Tetrakis(dimethylamido)hafnium adsorbed on a full inhibitor layer of pentanenitrile (bound by BuCN → C5H8N* + ½ H2; 2.5 per nm²) on bare ruthenium(0001) (1.57 nm² cell) was studied in optB88-vdW//r2SCAN+rVV10 (remark: not checked against measurements), where its molecular E_ads, negative for exothermic adsorption equals -1.00 eV. Within r2SCAN+rVV10, tetrakis(dimethylamido)hafnium adsorbed on a full inhibitor layer of aniline (bound by aniline → C6H6N* + ½ H2; 3.4 per nm²), less one molecule per cell, on W-terminated WC(0001), bare (0.88 nm² cell) (remark: not checked against measurements; crowded by its periodic images; the layer has a lower form) is found to have a molecular E_ads, negative for exothermic adsorption of -1.21 eV.